Within r²SCAN+rVV10, PtTiTe₂ in P2₁/c, No. 14 is found to have an E_form of -0.70 eV/atom.
Within r²SCAN+rVV10, a random substitutional alloy of Hf(S₀.₉₃₆O₀.₀₆₄)₂ in P-3m1, No. 164 is found to have an E_form of -1.91 eV/atom.